Calculated properties

Compound  Symmetry  System  Theory  Remark  Result
gas-phase protolysis Pt(MeCp)(CH3)3 + HCl → Pt(MeCp)(CH3)2Cl + CH4  -  -  PBE0-D3(BJ)//ωB97X-D3(BJ)  the same calculation in ωB97M-V missed its lab check on transition metals' reaction enthalpies  heat of reaction ΔH at 298 K -76.7 kJ/mol
SiH3SiHSiH3 adsorbed on Si-terminated NiSi2(111)  -  -  r²SCAN+rVV10//rev-vdW-DF2  the same calculation in rev-vdW-DF2 missed its lab check  formation energy ΔEf with respect to gaseous SiH4 and H2 -0.90 eV
gas-phase reaction MgCl(NHMe) → MgCl + NHMe  -  -  CCSD(T)//PBE0-D3(BJ)  not checked against measurements  BDE_298 309.4 kJ/mol
reaction Al(CH3CH(CH2)CH3)3* → Al(CH3CH(CH2)CH3)2* + CH3CH(CH2)CH3* on Al-terminated θ-CuAl2(001)  -  -  harmonic transition-state theory on optB88-vdW//rev-vdW-DF2  the same calculation in rev-vdW-DF2 missed its lab check on barriers; no saddle, as the path falls straight to the products  log10(kf/s⁻¹) at 200 °C 10.4; log10(kf/s⁻¹) at 300 °C 10.7; log10(kf/s⁻¹) at 400 °C 11.0; log10 kb (s⁻¹ per site, unit coverages) at 300 °C 7.3; log10 of the reactive uptake coefficient per gas-surface collision at T = 300 °C 0.0
amorphous In-Ga-Zn-O (In:Ga:Zn = 1:3:2)  -  Ga atom (bonded to 4 O; 2.75 Å from the defect) at interstitial H (charge -1; as a hydroxyl; nearest metals Ga at 2.4 Å, Ga at 2.5 Å, Ga at 2.5 Å, Ga at 2.7 Å and In at 3.3 Å)  r2SCAN  such values missed their lab check; a learned potential made the glass; it may ionize in a larger cell; metals trap two of the electrons, and in HSE06 such forms are almost never as stable as charge +1  ⁷¹Ga quadrupolar coupling constant C_Q 16.7 MHz; electric field gradient asymmetry parameter 0.58
quartz (SiO2)  P3221  tin-oxygen pair (Sn(Si)–O(i)), charge 0, C1 symmetry, local vibrational mode: the only one, in a phonon gap  PBEsol at r²SCAN's lattice  its lab check passed, but had no case like this  ω_harm 918 cm^-1
splitting of surface-bound SiHI into surface-bound SiI and one hydrogen adatom on the silicon/titanium-terminated (131) face of C54 TiSi2 (a-axis shortest, c-axis longest)  -  -  r²SCAN+rVV10//rev-vdW-DF2  the same calculation in rev-vdW-DF2 missed its lab check; the top lies below the separated reactants or products  forward activation barrier from the adsorbed reactant 0.42 eV
gaseous InMe(OMe)  -  name: methoxo(methyl)indium  ωB97M-V without VV10//ωB97X-D3(BJ)  not checked against measurements  mean static electronic polarisability 11.8 Å^3
2H-WSe2 (P63/mmc) with P on 6.25% of the Se sites (2.0×10²¹ cm⁻³)  -  bulk layered crystal, periodic array of neutral dopants, at the undoped r2SCAN+rVV10 lattice, no spin-orbit coupling  HSE06 on r²SCAN+rVV10 geometries  not checked against measurements  depth of EF below the valence-band edge for rigid undoped-host bands with the same hole count 0.462 eV; rigid-band density of states at the Fermi level of the undoped host at the same hole concentration 1.1e+22 per eV per cm³
Mo(N(CH3)2)4 adsorbed on Mo/N-terminated β-Mo2N(001)  -  -  rev-vdW-DF2  -  shortest molybdenum-molybdenum bond from adsorbate to surface 2.72 angstrom; d(N_ads–Mo_surf), shortest 2.17 angstrom; longest Mo–N bond in the adsorbed species 2.24 angstrom; longest C–N bond in the adsorbed species 1.47 angstrom
melt-quenched amorphous InGaZnO4 (quench rate 270 K/ps)  -  O atom (bonded to 1 In and 2 Ga at 1.90 to 2.08 Å), pristine, quenched model 4  r²SCAN with semicore states  such values missed their lab check; a learned potential made the glass  ¹⁷O quadrupole coupling constant (C_Q) 5.07 MHz
Na on Ta's site in amorphous Ru37Ta37N26  -  mean over sites  PBEsol on r²SCAN geometries  not checked against measurements; a learned potential made the glass; some hops end in hardly any well; only 2 sites gave a value; sites were chosen for an easy hop of the host's atom  migration barrier into a neighboring Ta vacancy 0.47 eV; activation energy offset from tantalum self-diffusion by vacancy hopping (migration energy difference minus vacancy binding energy) -0.78 eV